Computed values

| compound | symmetry | functional | result |
|---|---|---|---|
| cubic LaPd$_3$S$_4$ | Pm$\bar{3}$n | r2SCAN+rVV10 | net magnetic moment 0.0 μB/atom |
| Ca3Pb2Bi2O12 | P1 | DFT-HSE06 | theoretical band gap 1.6 eV |